Calculated properties

A Ga atom (bonded to 4 O; 3.58 Å from the defect) at an O vacancy (charge +2; the missing O was bonded to 2 Ga; nearest metals Ga at 1.6 Å, Ga at 2.7 Å, Zn at 2.8 Å, Ga at 3.1 Å and In at 3.5 Å) in amorphous mixed oxide of indium, gallium and zinc in the atomic proportions 1:3:2 was studied in r2SCAN meta-GGA (remark: such values missed their lab check; a learned potential made the glass; includes a lasting rearrangement of the glass), where its ⁷¹Ga NMR quadrupolar coupling parameter C_Q equals 24.3 MHz and its EFG tensor asymmetry equals 0.13.
Within r2SCAN+rVV10 with HSE06 band edges + a hydrogenic model with r2SCAN's band mass, Cuᵢ in ordered AlSb₀.₅As₀.₅ (P4̄m2) (ordered phase of the alloy) (remark: a lower state may be missing; spin-orbit coupling matters here, and is left out; less sure for a partly filled d or f shell) is found to have a (0/+) charge transition level above the VBM of 1.31 eV and a (0/+) charge transition level below the CBM of 0.02 eV.
A Si_{Al}-Si_{Al} pair in theta-Al₂O₃ (charge +1, spin 1/2, on the Al site with 4 O at a mean 1.77 Å and the Al site with 4 O at a mean 1.77 Å, about Cs symmetry, nucleus: O with 3 Al at 1.75 to 1.86 Å, 3.1 Å from the atom with the most spin) was studied in HSE06 hybrid DFT (remark: this charge is never the stable one), where its Np↑ − Np↓ in the atom's PAW sphere equals 0.014 electrons.
Within r2SCAN+rVV10, rutile TiO2 with 1 Ce for Ti in 16 formula units (stress-free, space group Cm) (remark: not checked against measurements; the rutile cell can't hold a distortion that may lower it) is found to have a calculated band-gap energy of 2.06 eV.
Within binary-encounter-Bethe (BEB) theory on G0W0 levels//ωB97X-D3(BJ), gaseous disilazane (remark: not checked against measurements) is found to have a total electron impact ionisation cross-section at 100 eV of 10.5 Å², a total electron impact ionisation cross-section at 200 eV of 7.96 Å², a total electron impact ionisation cross-section at 500 eV of 4.50 Å² and a total electron impact ionisation cross-section at 1000 eV of 2.68 Å².
gaseous Cr(CO)4(SMe2)⁻ (doublet, anion of: tetracarbonyl(dimethyl sulfide)chromium) was studied in ωB97X-D3(BJ), where its highest spin population of a single coordinated CO from Hirshfeld analysis equals 0.23 and its Hirshfeld spin population on the dimethyl sulfide ligand equals 0.07.
Within HSE06 hybrid DFT, C substituting for O, with H added, near the a-SiO₂/a-InGaZnO₄ interface (in the amorphous SiO₂, 1.2 Å away from interface 1) (remark: one site in one model; the passivant doesn't stay bonded at the defect) is found to have a spin-only total magnetic moment of the supercell, charge state +7 of 0.00 Bohr magnetons.
Within r2SCAN+rVV10, CF2 adsorbed on bare Ag(111) (coverage 0.87 per nm², intact) is found to have an adsorption-induced deformation energy of the surface of 0.06 eV, an adsorbate deformation energy of 0.05 eV, an adsorbate-surface interaction energy relative to the deformed fragments of -1.11 eV, an Ec^nl contribution to E_ads of -0.21 eV, a ΔZPE_ads of 0.04 eV and a harmonic wavenumber of the highest-frequency adsorbate mode of 1046 cm^-1.
Ge in place of one Ni atom 1.6 Å below the Ni/Si-terminated NiSi(010) surface (axes b < a < c, Ge relaxes off the site) was studied in r2SCAN+rVV10 on rescaled rev-vdW-DF2 geometries (remark: the same calculation in rev-vdW-DF2 missed its lab check on pure metals; metastable, as a structure with a displaced host atom lies lower), where its Ge_Ni defect formation energy (μ_Ge from solid Ge, μ_Ni from ferromagnetic bulk Ni) equals 2.41 eV and its segregation energy ΔE_seg referenced to a like site 5.0 Å beneath the surface (negative values favour this site) equals -0.91 eV.
Within r2SCAN ΔSCF on r2SCAN+rVV10 geometries, a C atom (bonded to 2 C and F) of intact adsorbed hexafluorobutadiene on hydroxylated monoclinic ZrO₂(1̄11) surface (4.5 bridging OH/nm²) (θ = 0.75 nm⁻²) (remark: not checked against measurements) is found to have a C 1s ΔBE relative to C bonded to 2 C and F in the isolated gas-phase C₄F₆ molecule of -2.38 eV, an initial-state part of the C 1s shift (relative to C bonded to 2 C and F in gaseous C4F6) of -1.04 eV and a final-state (screening) part of the C 1s shift (relative to C bonded to 2 C and F in gaseous C4F6) of -1.34 eV.
Within HSE06-D3//r2SCAN+rVV10, SiMe4 adsorbed on hydroxylated monoclinic HfO2(001), with 7.6 bridging OH per nm² (0.95 intact molecules per nm²) (remark: not checked against measurements) is found to have an adsorbate binding energy Eb (more negative = stronger binding) of -0.64 eV.
Within r2SCAN+rVV10, a 3-atom Fe cluster on Cu(100) (unreacted with the surface) (remark: this method missed its lab check) is found to have a total energy difference, heaped or upright configuration minus flat-lying configuration of 1.37 eV.
Au_{Al} in ordered In₀.₂₅Al₀.₇₅As (P4̄3m) (ordered compound, μi set to the pure elements) was studied in HSE06 hybrid DFT (remark: not checked against measurements), where its energy of defect formation with the Fermi level at the gap centre equals 2.53 eV, its q minimizing the formation energy E_f(q) at EF = Eg/2 above the VBM equals -1 e, its formation energy (charge -1, Fermi level at VBM) equals 3.60 eV and its formation energy (charge -2, Fermi level at VBM) equals 4.75 eV.
Within HSE06 hybrid DFT, an added O atom (bonded to 2 Si at 1.61 to 1.63 Å with an angle of 123°; 0.5 Å into the amorphous Si3N4 from the interface) at interstitial O (charge 0; 0.5 Å into the amorphous Si3N4 from the interface) in a stack of SiO2 on Si3N4 (remark: one small model of the interface) is found to have a ground-state O partial charge from intrinsic atomic orbitals of -0.91 e.
Within r2SCAN meta-GGA, the recoil ejection of AlF from the surface of initially bare Al(111), then modified (added F: 4.8 per nm²) (kick along the outward normal to the group AlF as a whole with ligands that it shared with its neighbours, which has 8 Al-Al and 1 F-Al bonds to the surface and whose Al lies 4.36 Å below the highest atom, 0.83 nm² cell at 0 K) (remark: this method missed its lab check on differences between elements' cohesive energies) is found to have a neutral AlF removal energy at frozen geometry of 5.10 eV.
A W_{In}-Oᵢ pair in InGaZnO₄ (P2/m) (cation-ordered structure, In site coordinated by 6 O, average distance 2.19 Å, total magnetic moment 1 μB for q = +2 and 0 μB for q = +1, metastable configuration for q = +2) was studied in DD-r2SCAN + one-dimensional multiphonon theory with HSE06 coupling (remark: one charge is never the lowest (negative U); the carrier changes its orbital on the way; other routes probably dominate; such values missed their lab check badly, and real capture can be far faster), where its electron capture cross-section σn at 300 K via direct multiphonon emission, defect charge q = +2 before capture equals 2.1e-17 cm².
Randomly placed I atoms on W sites in W (Im-3m) (6.0 per 100 lattice sites, atoms at rest, averaged over directions) was studied in LDA + Kubo-Greenwood on PBEsol geometries (remark: spin-orbit coupling, which is left out, would probably raise it), where its residual electrical resistivity equals 58.0 μΩ cm and its residual resistivity per unit defect concentration equals 9.7 μΩ cm per % of sites.
A surface Ti atom (bonded to H and 7 Si, and to Si of the adsorbate; 0.1 Å above the adsorbate-free surface's top heavy atom) beside intact adsorbed SiH3Cl on bare, unpassivated (001) surface of the C54 polymorph of TiSi₂ (θ = 0.64 nm⁻²) was studied in r2SCAN on r2SCAN+rVV10 geometries (remark: the thin slab distorts; the surface is metastable, as it has a lower form; at best metastable, as a reacted form is lower), where its ground-state q_Bader(Ti) equals 1.30 e and its q_Bader(Ti) with the core hole (hole charge included) equals 0.90 e.
OCCH2CO adsorbed on Ir(100) was studied in optB88-vdW//rev-vdW-DF2 (remark: the same calculation in rev-vdW-DF2 missed its lab check), where its formation energy referenced to gas-phase H₂O, CH₄ and H₂ equals 3.01 eV.
Within HSE06 hybrid DFT, an O_{N}-S_{N} pair in wurtzite AlN (charge +1, spin 1/2, about C1 symmetry, nucleus: Al with 4 N at 1.88 to 1.91 Å, 3.25 Å from the atom with the most spin) (remark: this charge is never the stable one) is found to have a ²⁷Al quadrupolar coupling constant of -1.56 MHz, an asymmetry parameter of the electric-field-gradient (EFG) tensor of 0.54, an atomic spin population (Voronoi partitioning) of 0.010 electrons, a l = 0 projected spin population in the atom's PAW sphere of 0.003 electrons, a Np↑ − Np↓ in the atom's PAW sphere of 0.003 electrons and a d-projected spin magnetization within the atom's PAW sphere of 0.001 electrons.
The reaction 1/2 O2(g) → O(surface) on Cl-terminated Ge(100)-(2×1) (one Cl on each dimer atom) after adsorption of 18.8 O per nm² (simulation cell with a 1.28 nm² cross-section parallel to the surface) was studied in RPBE//r2SCAN+rVV10 (remark: r2SCAN+rVV10 missed its lab check on metals; a rebuilt layer, which a real surface needn't reach), where its ΔEr averaged over coverage from 0 to this value equals -2.04 eV and its mean differential reaction energy over the coverage step from 12.5 per nm² to this coverage equals -2.02 eV.
vacant O site near the boundary between non-crystalline La₂O₃ and non-crystalline SiO₂ (at a depth of 3.1 Å in amorphous La₂O₃ from interface 1, 4-fold coordinated by La) was studied in HSE06 hybrid DFT (remark: one site in one model; this method missed its lab check), where its isotropic hyperfine coupling constant A_iso of the 139La nucleus with the most spin density, charge state +1 equals 624.5 MHz.
Within LDA on r2SCAN+rVV10 geometries, a zero-bias junction of FE Hf₀.₅Zr₀.₅O₂(001) (Pca2_1) with N-terminated TiN(111) on both sides (8 cation planes across the film, ordered alloy, misfit taken up by straining the rock-salt TiN, abrupt single-domain approximation, P measured from cubic fluorite, 1/2 H inserted per terminal cation at the top interface, upward polarization) (remark: not checked against measurements; an electrode reconstructed; an electrode reconstructed in the reference capacitor) is found to have a Φn(top interface) − Φn(stoichiometric top interface) of -0.28 eV.
CO loss from adsorbed Rh(hfac)(CO)₂, Rh(hfac)(CO)₂* → Rh(hfac)(CO)* + CO*, on Rh(111) at an Al precoverage of 11.4 nm⁻² (1.57 nm² cell, hfac: hexafluoroacetylacetonate) was studied in harmonic transition-state theory on optB88-vdW//rev-vdW-DF2 (remark: the same calculation in rev-vdW-DF2 missed its lab check on clean surfaces' barriers; the layer has a lower arrangement that the search missed; the surface itself rearranges; the search may have missed a lower arrangement of the layer; may be too fast, as any rise to the separated fragments isn't counted), where its log₁₀ of the surface reaction probability per collision from the gas phase at 300 °C equals 0.0.